Calculated properties

Crystal	Symmetry	System	Theory	Remark	Result
WN	Pm-3m	dissolved Re, rich limits set by the pure elements or spontaneous vacancies, ignoring other compounds	optB86b-vdW on r²SCAN geometries	not checked against measurements	equilibrium interstitial diffusion activation energy Q in the W-rich limit, measured from its lowest-energy site 5.68 eV; equilibrium interstitial diffusion activation energy Q in the N-rich limit, measured from its lowest-energy site 6.76 eV
B2H6 on GaN(0001) terminated by a 3:1 mix of OH and H2O on the top Ga atoms	-	0.95 intact molecules per nm²	r²SCAN+rVV10	not checked against measurements; the slab has an unscreened polarization field; the surface is metastable, as it has a lower form; at best metastable, as a reacted form is lower in r2SCAN+rVV10	adsorption energy E_ads (negative = exothermic) -0.31 eV
gaseous MoCl4(OtBu)	-	name: (tert-butoxo)tetrachloromolybdenum	binary-encounter-Bethe (BEB) theory on G0W0 levels//ωB97X-D3(BJ)	not checked against measurements	total electron ionization (EI) cross-section maximum 31.7 Å²; electron ionization (EI) cross-section peak energy 72 eV
reaction cyclo[C(CH3)(CHC(CH3)(O))OSi]* → SiOC(CH3)(CHC(CH3)(O))* on Rh(100)	-	-	rev-vdW-DF2	further bonds break past the saddle	C–Si distance in the transition state, breaking bond 3.37 Å; imaginary frequency of the transition state (magnitude, rigid slab) 88 cm-1; Q_ads^TS (Bader, net) 0.26 e; ZPE correction to E_a,fwd -0.02 eV
Mo(110) with 8.0 F per nm² on its terrace	-	etch step *MoF5 + *F → MoF6(g) (the Mo is an adatom, and takes F from the terrace), 1.12 nm² cell	r²SCAN+rVV10	the saddle may be that of another motion	zero-point energy correction to the barrier height 0.00 eV
amorphous indium gallium zinc oxide with an atomic ratio of In:Ga:Zn = 2:1:3	-	O atom (bonded to 1 In, 2 Ga and 1 Zn at 1.89 to 2.53 Å), defect-free, melt-quenched sample 6	LAK on r²SCAN geometries	such values missed their lab check; a learned potential made the glass	C_Q(¹⁷O) -4.06 MHz
AlHBr2/D0_23-ZrAl3(110) (Al-terminated)	-	-	r²SCAN+rVV10//rev-vdW-DF2	the same calculation in rev-vdW-DF2 missed its lab check	E_ads (negative if bound) -2.52 eV; reaction energy of formation from solid aluminum, gaseous HBr and gaseous H2 -4.19 eV
fluorinated m-ZrO2(-111) with 18.0 F/nm²	-	reaction Zr* + 4 F* + 2 HCl(g) → Zr vacancy + ZrF2Cl2(g) + 2 HF(g) at a top Zr atom (originally bonded to 6 F; already out on the surface, 6.4 Å from its lattice site), for a reconstructed variant of the surface, lateral cell area 1.33 nm²	ωB97M-V//r²SCAN+rVV10	r2SCAN+rVV10 missed its lab check on which materials etch; the surface has many rebuilt forms, and lower ones may exist; the surface is metastable, as it has a lower form	net reaction energy per atom removed 2.97 eV
ZB InP	-	S at the P position adjacent to N at the P position, charge +1, Cs symmetry, local vibrational mode: the 2nd highest of 3	PBEsol at r²SCAN's lattice	-	ω_harm (64-site cell, 1 k-point) 420 cm-1
diamond-cubic Ge	Fd-3m	C on Ge's site next to a vacancy of Ge, at the measured lattice, charge -3, spin 1/2, about Cs symmetry, nucleus: Ge with 4 Ge at 2.45 to 2.46 Å, 5.8 Å from the atom with the most spin, mean of 2 alike	PBEsol on HSE06 geometries	the isotropic part lacks core polarization	⁷³Ge Fermi contact hyperfine interaction -2.59 MHz; ⁷³Ge anisotropic hf coupling A_aniso (A∥ = A_iso + 2A_aniso) -0.89 MHz
hydroxylated m-ZrO2(001) (7.5 bridging OH/nm²) after adsorption of 0.9 HCl/nm²	-	surface unit cell of 1.07 nm²	r²SCAN+rVV10	-	vacuum potential energy step change from the unmodified surface, relative to the deep-slab potential 0.06 eV
thermal ALD of RhSi on Si-terminated MnP-type RhSi(011) (axes b < a < c) from Rh(C2H4)2Cp, then SiH4	-	doses: 10 Pa for 2 s then 100 Pa for 10 s, with 5 s purges	a mean-field microkinetic model on optB88-vdW//rev-vdW-DF2 (worse than guessing on published processes)	this model missed its lab check; the model has no sink for the precursor's carbon, so any that stays limits growth; no growth of RhSi; that may be false, as this functional puts deposition too far uphill	net growth per cycle (GPC) of Rh at 100 °C 0.00 atoms/nm²; net growth per cycle (GPC) of Si at 100 °C 0.00 atoms/nm²
Sr,W-codoped polar orthorhombic ZrO2 (Pca2₁) with 6.25% Sr and 6.25% W on the cation sites	-	zero pressure, single Zr28Sr2W2O64 SQS realization, uniform (no nucleation or domain walls) switching through the tetragonal phase	DFT (r2SCAN)	not checked against measurements; probably an upper bound	energy barrier to polarisation reversal, ΔE_b 8.3 meV per formula unit
pristine platinum (111) substrate	-	O atom (bonded to O, and to Pt of the surface) of intact adsorbed O2, coverage 0.94 × 10¹⁴ cm⁻²	RPBE ΔSCF on r²SCAN+rVV10 geometries	-	BE(O 1s) relative to the Fermi edge with single-line experimental calibration 530.65 eV
amorphous indium gallium zinc oxide with an atomic ratio of In:Ga:Zn = 2:1:2	-	O atom (of those within 4 Å) whose 1s level changes most at an O vacancy (charge +2)	LAK with a full core hole on r²SCAN geometries	such values missed their lab check; a learned potential made the glass; some sites include a lasting rearrangement of the glass	photon energy at which the O K-edge cross-section first reaches 0.25 Mb, averaged over the 3 sites bonded to 2 In and 2 Zn (1 eV broadening, calibrated to the measured ZnO peak) 531.36 eV; photon energy at which the O K-edge cross-section first reaches 0.25 Mb, averaged over the 3 sites bonded to 3 In and 1 Zn (1 eV broadening, calibrated to the measured ZnO peak) 531.63 eV; ⟨E_onset⟩ of the O K edge (mean of 4 sites coordinated to 1 In + 1 Ga + 1 Zn, σ_abs = 0.25 Mb, broadening 1 eV, aligned to exp. ZnO peak) 531.64 eV; O K-edge XAS centroid (528–548 eV, 1 eV broadening, calibrated to the measured ZnO peak, averaged over 31 sites) 538.39 eV; O K-edge XANES centroid energy (min. of 31 sites, range 528–548 eV, broadening 1 eV, calibrated to the expt. ZnO peak) 537.99 eV; max E_centroid across 31 sites for O K-edge XAS (528–548 eV, 1 eV broadening, calibrated on the measured ZnO peak) 538.97 eV
bare (111)-oriented bixbyite In2O3 surface	-	etch step CF3I(g) → CF3 (on 1 O) + I (on 3 In) (CF3I breaking its C-I bond), 1.78 nm² supercell	transition-state theory on rev-vdW-DF2//r²SCAN+rVV10	not checked against measurements	log10 of the reaction rate per free site in s⁻¹ from the gas phase at 1 Torr and 25 °C -8.8; log10 of the reaction rate per free site in s⁻¹ from the gas phase at 1 Torr and 250 °C -4.4; log10 of the reaction rate per free site in s⁻¹ from the gas phase at 1 Torr and 600 °C -1.9; log10 k (k in s⁻¹, reaction from the adsorbed state, 25 °C) -8.8; log10 k (k in s⁻¹, reaction from the adsorbed state, 250 °C) 0.4; log10 k (k in s⁻¹, reaction from the adsorbed state, 600 °C) 5.3